Computed values

At the DFT-r2SCAN level, an H on metal at interstitial H (charge -1) in reduced-density amorphous InGaZnO₄ (ρ = 5.24 g cm⁻³) (remark: such values missed their lab check, which had only other elements; a learned potential made the glass; some sites aren't minima in HSE06; some sites include a lasting rearrangement of the glass; most sites probably have a lower form) shows a size of the quadrupole coupling C_Q of ²H (mean over the 4 sites where it's bonded to 2 In) of 0.051 MHz, a size of the quadrupole coupling C_Q of ²H (mean over the 4 sites where it's bonded to 1 In and 1 Zn) of 0.045 MHz and a size of the quadrupole coupling C_Q of ²H (mean over the 8 sites where it's bonded to 2 Zn) of 0.064 MHz.